Simulation summary

AlBN2 (space group P3m1, No. 156) by GLLB-SC → calculated smallest direct gap 7.122 eV